Calculated properties

We ran MACE-MPA-0 (machine-learned potential) on a 2D sheet of orthorhombic PdS2 (Pbca) (1L) (remark: doubtful: it includes the strain energy of another functional's geometry) and found that its formation energy is -0.24 eV per atom.
We ran DFT (LDA) on hexagonal Al3Lu (P6_3/mmc) (remark: doubtful: it includes the strain energy of another functional's geometry) and found that its formation energy is -0.42 eV per atom.
When monoclinic ordered HfSe1.75Te0.25 (Pm) is calculated with SevenNet-0+D3(BJ) (machine-learned potential), the formation energy is -1.30 eV per atom.
We ran r2SCAN+D3(BJ) on a 2D sheet of monoclinic ordered PtS0.25Se1.75 (Pm) (1L) and found that its formation energy is -0.35 eV per atom.
We ran rVV10 on a 2D sheet of Mo2WTaSe8 (remark: doubtful: it includes the strain energy of another functional's geometry) and found that its formation energy is -0.44 eV per atom.
We ran PET-OMat-S (machine-learned potential) on trigonal AlIn2NP2 (P3m1) and found that its formation energy is -0.17 eV per atom.
We ran DFT-PBEsol on monoclinic PdZrTe4 (C2/m) and found that its formation energy is -0.50 eV per atom.
When trigonal ordered CuTe0.5Se0.5 (P3m1) is calculated with PBE+D3(BJ), the formation energy is -0.02 eV per atom.
We ran RPBE on monoclinic Ga2O3 (remark: doubtful: it includes the strain energy of another functional's geometry) and found that its formation energy is -1.62 eV per atom. Experimentally, it has a formation enthalpy of -1089.1 kJ/mol (monoclinic, 298 K).
We ran PET-OMat-S+D3(BJ) (machine-learned potential) on monoclinic ordered Sn0.5Ge2.5N4 (Pm) and found that its formation energy is -0.11 eV per atom.
When Al2B3P5 (Cm) is calculated with DFT (LDA) (remark: doubtful: it includes the strain energy of another functional's geometry), the formation energy is -0.32 eV per atom.
When Sr3AlN3 (P63/m) is calculated with DFT-PBEsol, the formation energy is -0.92 eV per atom.
We ran DFT-PBEsol on hexagonal Co3Ti3Si2Ge (P-6) and found that its formation energy is -0.80 eV per atom.
We ran DFT-PBE on TiMnZnPb (Pmm2) (remark: doubtful: it includes the strain energy of another functional's geometry) and found that its formation energy is 0.20 eV per atom.
When a 2D sheet of monoclinic WTaS4 (Cm) (1L) is calculated with vdW-DF-cx (remark: doubtful: it includes the strain energy of another functional's geometry), the formation energy is -1.03 eV per atom.
We ran PET-OMat-S (machine-learned potential) on TiNiSi2 (Pmmn) and found that its formation energy is -0.49 eV per atom.
When trigonal Al2NP (P3m1) is calculated with rSCAN (remark: doubtful: it includes the strain energy of another functional's geometry), the formation energy is -0.83 eV per atom.
We ran DFT (r2SCAN) on monoclinic ordered NbMoSe2.5S0.5 (Pm) and found that its formation energy is -0.80 eV per atom.
We ran SevenNet-0 (machine-learned potential) on monoclinic Sn3SiGe2O12 (P2) and found that its formation energy is -1.69 eV per atom.
When glaserite-type V2ScK3O8 is calculated with DFT-PBE, the formation energy is -2.59 eV per atom.
When triclinic Se5S4 (P1) is calculated with PBEsol+D3 (remark: doubtful: it includes the strain energy of another functional's geometry), the formation energy is -0.01 eV per atom.
When a 2D sheet of orthorhombic ordered GeSe0.75Te0.25 (Cmc2_1) (1L) is calculated with LAK (remark: doubtful: it includes the strain energy of another functional's geometry), the formation energy is 0.01 eV per atom.
We ran PET-OMat-S (machine-learned potential) on D0a Ni3Ta and found that its formation energy is -0.36 eV per atom.
When monoclinic ReWS2TeSe (Pm) is calculated with PBE+D3(BJ), the formation energy is -0.40 eV per atom.